formula	space group	case	functional	remark	result
(11-20) La₃P₂S surface	P-3m1	film 4.2 angstroms in thickness	WC	-	work function 2.23 eV
Al₂CrNb₃C₂	P3m1	Zn incorporated on the Al sublattice (ZnAl) (15-fold site), 1 out of 8	r²SCAN	-	lattice constant a 3.057 Å; lattice constant c 13.53 Å; mean distance from the doped site to its 15 nearest neighbours 3.019 Å; change in volume per atom -0.041 %
TaSiTe	P4/nmm	two-dimensional crystal, 1 ML	MS-PBEl	doubtful: it includes the strain energy of another functional's geometry	formation energy -0.34 eV/atom
AlB2-type VB2	P6/mmm	Cl substituting for B, 1 in 16	SCAN	-	density of states within about 0.4 eV of the Fermi level 0.431 states/eV per atom
ordered Ba₁.₅Sr₀.₅PdAg₃Ga₄	Fmm2	-	GGA-PBEsol	-	formation energy -0.39 eV/atom
CuPdSr₂As₂	P-6m2	neutral antisite Pd on the Cu sublattice (PdCu), 24-atom supercell	GGA-PBEsol	doubtful	density of states within about 0.4 eV of the Fermi level 0.392 states/eV per atom
(11-20) Li₆NCl₃ surface	P-3m1	film 3.6 angstroms in thickness	HSE12	-	theoretical band gap 2.54 eV
La₂MgGeO₆	R-3	Hf incorporated on the Mg sublattice (HfMg), 1 out of 4	HSE	doubtful: the moment doesn't fit the electron count, so bands are partly filled on this k-mesh	theoretical widest gap near the Fermi level 4.600 eV; theoretical gap between filled and empty levels 0.000 eV; net spin moment of the cell 1.5 μB; largest spin moment on one atom 0.645 μB
Co₃Rh₃Mo₂	P-6m2	Cu incorporated on the Co sublattice (CuCo), 1 out of 9	HSE03	-	density of states within about 0.4 eV of the Fermi level 0.514 states/eV per atom; spin polarisation near the Fermi level -0.61 %; net spin moment of the cell 13.78 μB; largest spin moment on one atom 2.060 μB
NpSe₃	P2₁/m	-	PBEsol+D4	-	density of states within about 0.2 eV of the Fermi level 1.617 states/eV per atom; spin polarisation near the Fermi level 100 %; largest spin moment on one atom 3.183 μB
B2 CuPd	-	-	LAK	-	density of states within about 0.4 eV of the Fermi level 0.997 states/eV per atom
KTe₃O₆F	R-3	neutral vacancy on the F sublattice (VF), 44-atom supercell	DFT-LDA	doubtful: the moment doesn't fit the electron count, so bands are partly filled on this k-mesh	net spin moment of the cell 0.555 μB; largest spin moment on one atom 0.040 μB
ScMnSi	P4/nmm	-	r²SCAN	-	net magnetic moment 0.78 μB/atom
YCa₂SrSe₄	P2/m	neutral antisite Ca on the Y sublattice (CaY), 32-atom simulation cell, with respect to the elemental phases	r²SCAN	-	formation energy -0.74 eV
In₃Rh₂Ir	-	slab cut parallel to the (010) plane, thickness ≈ 13 Å, indexed as {110} in the underlying cubic cell, Zn substituted for the outermost In	HSE	-	work function 4.68 eV
(11-20) AuTi₄C₂As surface	P-6m2	film 7.7 angstroms in thickness	r²SCAN	-	surface energy 2.01 J/m2